Calculated properties

- Cl1 Cs1 O2(100) slab (space group Cmcm, #63), 12.9-Å-thick slab: DFT-HSE06 electron affinity 1.55 eV
- pyrite-type SnN$_2$(001) slab, 12.7-Å-thick slab: optB86b-vdW electron affinity 4.00 eV
- Br1 F2 Rb1(11$\bar{2}$0) slab (space group R$\bar{3}$m, #166), 6.8-Å-thick slab: HSE12s electron affinity 2.12 eV
- Be1 S4 Zn3(100) slab (space group I$\bar{4}$2m, #121), 5.2-Å-thick slab: r2SCAN+rVV10 electron affinity 5.22 eV
- As1 Ga1 Si1 Te1 (space group P3m1, #156), isolated sheet, layer count 2: r2SCAN+D3(BJ) (remark: doubtful) electron affinity 4.48 eV
- Au2 S4 Sn1 Sr1(100) slab (space group I222, #23), 16.2-Å-thick slab: PBEsol+D3(BJ) electron affinity 4.23 eV
- Ag1 O2 Pd1(100) slab (space group C2/m, #12), 5.7-Å-thick slab: WC electron affinity 3.82 eV
- Sb1 Se3 Si1 (space group R$\bar{3}$, #148), isolated sheet, layer count 2: HSE06+D3 electron affinity 4.15 eV
- GdTaO$_4$ (gadolinium orthotantalate) (space group P2/c, #13), (010)-oriented surface, 10.9-Å-thick slab: DFT-HSE06 (remark: doubtful: the k-points may have missed a band edge, or a crossing of bands) electron affinity 2.79 eV
- Br6 Mg2 V1 (space group C2/m, #12), isolated sheet, layer count 2: TASK electron affinity 3.14 eV
- Cs2Tl3Cl5 (space group C2/m), (100) surface, 13.3 Å film: DFT (LDA) electron affinity 2.33 eV
- Ba1 Si1 Sr1(100) slab (space group Pnma, #62), 16.8-Å-thick slab: DFT-PBEsol electron affinity 1.75 eV
- Ba2 F6 Pb1(001) slab (space group Immm, #71), 6.4-Å-thick slab: r2SCAN+rVV10 electron affinity 0.30 eV
- Hg2 Mg1 Te4 Zn1(11$\bar{2}$0) slab (space group R3m, #160), 4.5-Å-thick slab: DFT-PBEsol electron affinity 3.45 eV
- ZnSiO3 (space group R3m), (11-20) surface, 11.0 Å film: PBEsol+D3(BJ) electron affinity 3.98 eV
- Ga1 In1 S1 Se1(100) slab (space group Pmn2$_1$, #31), 5.8-Å-thick slab: HLE16 electron affinity 5.59 eV